Simulation summary

* BaSrNi2O6 (P-6m2): DFT-HSE06 (remark: doubtful: the cell and its end members may not have kept one structure) mixing energy relative to BaNiO₃ and SrNiO₃ in the P63/mmc structure 11.25 meV atom⁻¹